First-principles data

PbSnBi2 (I-42d)
functional: PBEsol
energy of formation: 0.27 eV/atom

Hf3Zr3PdSb2 (P-62m)
functional: r2SCAN+rVV10
energy of formation: -0.68 eV/atom

Pb3Nb2TiO9 (P-3m1)
functional: PBEsol
energy of formation: -2.17 eV/atom

Hg2MgZnSe4 (Ama2)
functional: PET-MAD-S 1.6 (machine-learned potential)
energy of formation: -0.70 eV/atom

Ga2Al4As5P (P3m1)
functional: PBEsol
energy of formation: -0.40 eV/atom

HgZn3SSe3 (Cm)
functional: r²SCAN
energy of formation: -0.70 eV/atom

Cs2PdHg2Cl8 (C2/m)
functional: PET-OMat-S (machine-learned potential)
remark: doubtful: it includes the strain energy of another functional's geometry
energy of formation: -1.21 eV/atom

InPd4BiSb2 (Cc)
functional: HSE06
remark: doubtful: it includes the strain energy of another functional's geometry
energy of formation: -0.58 eV/atom

AgGe2P3 (Cc)
functional: PBEsol
energy of formation: 0.00 eV/atom

KLiTlP (R3m)
functional: PBEsol+D3(BJ)
energy of formation: -0.38 eV/atom

Y6Sc2CN (P4/mmm)
functional: PBEsol
energy of formation: -0.35 eV/atom

Ba2Pd2SeS3 (C2)
functional: r²SCAN
energy of formation: -1.43 eV/atom

TiSn3SSe7 (P3m1)
functional: r2SCAN+D3(BJ)
energy of formation: -0.65 eV/atom

RbScGaF7 (Imma)
functional: PBEsol
energy of formation: -3.21 eV/atom

Mg2Cd3SeTe4 (I4mm)
functional: LDA
remark: doubtful: it includes the strain energy of another functional's geometry
energy of formation: -0.50 eV/atom

NiAuCo3In (P-6m2)
functional: TM
energy of formation: 0.23 eV/atom